We ran LDA on the neutral tellurium vacancy (site 2 of 2) in ordered CdS₀.₂Te₀.₈ (I-4m2, no. 119) (30-atom cell, chemical potentials of the pure elements) (remark: doubtful: it includes the strain energy of another functional's geometry) and found that its formation energy E_f is 3.1 eV.
We ran r2SCAN on Hf2Al2Si2C5 (R3m) and found that its DOS near E_F (about ±0.4 eV) is 0.137 states/eV per atom.
We ran LDA on AgCuNi₆Pb₁₁Sn (Pm, no. 6) and found that its calculated E_gap is 0.0 eV.
When the (110) surface of TiTa2Nb2 (C2/m) (8.7 Å film) is calculated with HSE06 (remark: doubtful: it includes the strain energy of another functional's geometry), the specific surface energy is 2.6 J/m².